First-principles data

compound; symmetry; case; method; remark; result
Cu; Fm-3m; cleavage along a (111) plane doped with Fe at Cu sites, Fe coverage 4.52 atoms nm⁻² or 1 per 4 primitive 1×1 cells, no net cell charge, cleavage through a 2.06 Å interlayer gap; PBEsol on rescaled r²SCAN geometries; not checked against measurements; Griffith work of fracture after relaxation (both fracture surfaces together) 3.40 J/m²
Co; P63/mmc; cleavage through a sheet of Ga on Co sites in the (0001) plane, 4.78 Ga per nm² or 1 per 4 primitive cells of the plane, neutral cell, cut between atomic planes 1.98 Å apart; RPBE on rescaled PBEsol geometries; not checked against measurements; Griffith work of fracture after relaxation (both fracture surfaces together) 3.11 J/m²
Al; Fm-3m; cleavage along the (310) plane, interlayer spacing 0.63 Å at the cleavage plane; PBEsol on rescaled r²SCAN geometries; not checked against measurements; "ideal work of separation to form two surfaces relaxed with (1×1) periodicity 2.41 J/m²; sum of the unrelaxed surface energies of the two cleavage faces (γ1 + γ2) 2.45 J/m²; ideal cleavage strength (rigid separation, estimated at the opening where the r2SCAN stress peaks) 13.0 GPa"